{"formula": "Cu", "sg": "Fm-3m, #225", "case": "atomic H_ads on the (100) face, unreconstructed, with the step along [011], on the vicinal (9 -1 1) surface with terraces 11.4 Å wide, one H per 7.6 Å of step, with H in the terrace's middle, bonded to 4 Cu of the terrace", "xc": "GGA-PBEsol", "perpendicular distance d⊥ above the bulk-terminated terrace [Å]": 0.53, "minimum H-Cu distance [Å]": 1.85}
{"formula": "Ru", "sg": "P6_3/mmc, #194", "case": "gold as a solute on the (0001) face, unreconstructed, with the A step (close-packed, with a square microfacet), on the vicinal (01-19) surface with terraces 10.5 Å wide on average, between A and B steps in turn, one Au per 8.1 Å of step, with Au as an adatom on the terrace, in an fcc hollow", "xc": "GGA-PBEsol", "perpendicular distance d⊥ above the bulk-terminated terrace [Å]": 2.11, "minimum Au-Ru distance [Å]": 2.67}